Simulation summary

SevenNet-l3i5 (machine-learned potential) run on TaNbV2P4 (space group Cm) finished: formation energy per atom = -0.83 eV per atom